We ran r2SCAN on W4Mo3 (I4/mmm) (remark: doubtful) and found that its density of states within about 0.2 eV of the Fermi level is 0.435 states/eV per atom. When a free-standing 2D crystal of CuPbO2 (P4mm) (2-layer) is calculated with rev-vdW-DF2, the density of states within about 0.2 eV of the Fermi level is 0.259 states/eV per atom. We ran PBE on B2 CoSi and found that its density of states within about 0.2 eV of the Fermi level is 0.830 states/eV per atom, its mean Fermi velocity is 2.490 10⁵ m/s, its spin polarisation near the Fermi level is -57.83 % and its largest spin moment on one atom is 0.603 μB. When a (110)-oriented film of IrV (approx. thickness 8 Å, Al instead of the outermost Ir) is calculated with PBE, the density of states within about 0.2 eV of the Fermi level is 1.028 states/eV per atom.